Calculated properties

amorphous In-Zn oxide (In:Zn = 1:1), O atom (bonded to 4 Zn; 2.00 Å from the defect) at an O vacancy (charge +2; the missing O was bonded to 1 In and 2 Zn; nearest metals Zn at 2.0 Å, Zn at 2.1 Å, In at 2.2 Å, Zn at 3.4 Å and Zn at 3.6 Å) | DFT (r2SCAN) (remark: such values missed their lab check; a learned potential made the glass) | ¹⁷O quadrupolar coupling constant C_Q: 0.78 MHz | electric field gradient asymmetry parameter: 0.78
amorphous oxide of In and Ga in the atomic ratio 1:2, Ga atom (neighbours O at 1.88, 1.89, 1.93 and 2.16 Å; H at 1.61 Å; nearest metal In at 2.99 Å; 1.61 Å from the defect) at an O vacancy holding two H (charge 0; as two H on metals; the missing O was bonded to 3 Ga; nearest metals Ga at 1.9 Å, Ga at 2.3 Å, Ga at 2.7 Å, Ga at 3.0 Å and Ga at 3.3 Å) | DFT (r2SCAN) (remark: not checked against measurements; a learned potential made the glass; includes a lasting rearrangement of the glass; with the core hole its sign may differ) | initial-state contribution to the Ga 1s binding energy shift from the average over Ga atoms in the defect-free film: -0.13 eV | ΔE_B(Ga 1s, initial state) with respect to the same site in the defect-free cell: -0.23 eV
monoclinic ZrO2(001) hydroxylated to 7.5 bridged OH groups/nm², N atom (in C8H26HfN4; bonded to 2 C and Hf; one of 2 alike) of reacted Hf(NMe2)4 (turned into C8H26HfN4 (with H2 from the slab, on O)), surface coverage 0.93 nm⁻² | PBEsol ΔSCF on r²SCAN+rVV10 geometries (remark: not checked against measurements; other products may be lower) | N 1s binding energy shift relative to N bonded to 2 C and one Hf in gas-phase TDMAH: -0.35 eV
Q³ α-cristobalite SiO2(101) surface (4.9 SiOH nm⁻²), band of the bend of OH bonded to Si (one mode per cell) at the reacting site before the step Hf-O-H* + SiH(NMe2)3 → Hf-O-SiH(NMe2)2* + HNMe2 (earlier: HfCl4 binds at O-H and loses Cl as HCl, then H2O replaces the grafted group's Cl with OH, releasing HCl (three times)), slab model with a cell area of 1.6 nm² | DFT-PBEsol (remark: not checked against measurements) | absolute IR intensity A per cell (E-field perpendicular to the surface): 21 km/mol
La2Si2O7 with an amorphous structure, reaction Si-O + H2 → Si-H + H-O of one molecule with one Si-O bond, at one typical 1.63 Å bond of the attacked SiO4 unit, leaving O shared by 1 Si and 2 La, its other bonds at 103° and 134° to this one | r²SCAN+rVV10 (remark: a learned potential made the glass; other bonds change too) | ΔZPE of the pre-reaction complex (vs. free molecule + bare glass): 0.18 eV | zero-point energy correction to the reaction energy (relative to the free gas and the empty glass): 0.26 eV
Nb2O5 with an amorphous structure, reaction Nb-O + HBr → Nb-Br + H-O of one molecule with one Nb-O bond, single site chosen for a low-energy product: bond length 2.15 Å, Nb under attack bound to 6 O, departing O bound to 3 Nb with angles of 100° and 103° to that bond | r²SCAN on r²SCAN+rVV10 geometries (remark: the same calculation in r2SCAN+rVV10 missed its lab check on reaction energies; a learned potential made the glass; other bonds change too; the search is unsure in glasses with a metal; the molecule splits at another bond first; the attacked bond doesn't fully break) | product-state energy with the free molecule plus empty glass as the zero of energy (negative = more stable): -0.36 eV
amorphous oxide of In and Zn in the atomic ratio 5:1, O atom (bonded to 4 In and 1 Zn; 3.34 Å from the defect) at an O vacancy holding two H (charge +2; as one H on metal and a hydroxyl; the missing O was bonded to 2 In and 1 Zn; nearest metals Zn at 1.8 Å, In at 2.2 Å, In at 2.5 Å, In at 3.4 Å and In at 3.4 Å) | DFT (r2SCAN) (remark: not checked against measurements; a learned potential made the glass; without the cell's charged background, about 0.2 eV higher per unit of positive charge; with the core hole its sign may differ) | initial-state contribution to the O 1s binding energy shift from the average over O atoms in the defect-free film: 0.36 eV | ΔE_B(O 1s, initial state) with respect to the same site in the defect-free cell: 0.18 eV
a free-standing (010) film of 6 cation layers cut from polar orthorhombic (Pca21) ZrO2, polar axis c, 2×1 cell, bare, doped with 2 Gd for Zr and 1 O vacancy per 54 Å² cell, dopants in the second cation layer | r²SCAN+rVV10 (remark: not checked against measurements; the doped film is only metastable; the k-mesh can miss a band edge; 4f levels left out) | E_vac − E_VBM at the surface closest to the dopants: 7.97 eV | VBM depth below the far-side vacuum level: 7.68 eV | electron affinity of the surface near the dopants: 4.28 eV | electron affinity of the far surface: 3.99 eV | theoretical VBM–CBM gap (counting any surface states): 3.69 eV
bare (0001)-oriented cobalt surface, Cl atom (in ClMoO2; bonded to Mo) of the adsorbed product of the step MoO2Cl2 → MoO2Cl* + Cl*, surface coverage 1.19 nm⁻² | PBEsol ΔSCF on r²SCAN+rVV10 geometries (remark: its lab check passed, but had no case like this; the product may have lower forms) | Cl 2p3/2 core-level binding energy (CLBE, Fermi-level reference, aligned to one measured peak): 198.52 eV
rock salt GaN with Li on 12.5% of the cation sites and Ti on 25% of the cation sites, stress-free, one quasi-random Ga30Ti12Li6N48 cell | DFT (LDA) (remark: the same calculation in r2SCAN+rVV10 missed its lab check) | energy above the wurtzite phase: 316.6 meV per formula unit
Si3H8* → SiH3SiH2SiH2* + H* on I-precovered, Si-terminated NbSi2(10-12) (5.2 I/nm²), periodic surface cell of 1.53 square nanometres | harmonic transition-state theory on optB88-vdW//rev-vdW-DF2 (remark: the same calculation in rev-vdW-DF2 missed its lab check on clean surfaces' barriers; the surface itself rearranges; the layer rearranges into a higher form than its reference, and a lower one may exist; any barrier to entering the layer is left out; no saddle, as the path falls straight to the products) | log10(reaction probability per collision from the gas) at 300 °C, site blocking by the layer ignored: -1.4
ordered GeSe0.25S0.75 (space group P-1, No. 2), Ti substitutional on Ge, chemically ordered alloy, 2i site, 3 S neighbors, mean bond length 2.44 Å | r²SCAN+rVV10 | shortest Ti–S bond length, q = -2: 2.47 Å | off-centre displacement of the Ti atom at charge -2: 0.77 Å